Computed values

Experiment gives CsHS (Pm-3m) a formation enthalpy of -263 kJ/mol (298 K). With SG4, we obtain for monoclinic CsHS (P21/m) a formation energy of -0.75 eV per atom.
With DFT-HSE06, we obtain for monoclinic Cu2MnSnSSe3 (Cm) a formation energy of -0.59 eV per atom.
With DFT (LDA), we obtain for monoclinic BaAg2TiF8 (P2/m) (remark: doubtful: it includes the strain energy of another functional's geometry) a formation energy of -2.80 eV per atom.
With MACE-MPA-0 (machine-learned potential), we obtain for Si2Sn (P4/nmm) a formation energy of 0.26 eV per atom.
Calculations on trigonal HfSnSe3Te (P3m1) with rVV10 yield a formation energy of -0.66 eV per atom.
With DFT-PBEsol, we obtain for Mo3Co2Ni (P-6m2) a formation energy of 0.17 eV per atom.
With PET-OMat-S (machine-learned potential), we obtain for rhombohedral CaYS2 (R-3m) a formation energy of -2.08 eV per atom.
Calculations on tetragonal TaMoCo6 (P4/mmm) with MACE-MPA-0 (machine-learned potential) yield a formation energy of -0.12 eV per atom.
Calculations on triclinic CuAl5 (P-1) with SevenNet-l3i5 (machine-learned potential) yield a formation energy of -0.03 eV per atom.
Calculations on cubic MnSTe (F-43m) with DFT-PBEsol yield a formation energy of -0.57 eV per atom.
Calculations on rhombohedral CuNiSn4 (R-3m) with optPBE-vdW yield a formation energy of -0.05 eV per atom.
With rev-vdW-DF2, we obtain for hexagonal Fe3InSn2 (P6/mmm) (remark: not the ground state) a formation energy of 0.00 eV per atom.
Calculations on monoclinic Ti4As4Te3Se (C2) with DFT-r2SCAN yield a formation energy of -0.81 eV per atom.
With MACE-MPA-0 (machine-learned potential), we obtain for tetragonal CsRbCa2As2 (P4mm) a formation energy of -0.86 eV per atom.
Calculations on LiAgTaNbO6 (R3) with DFT (LDA) yield a formation energy of -2.61 eV per atom.
Calculations on trigonal AgAuTe2 (P3m1) with OFR2 yield a formation energy of 0.07 eV per atom.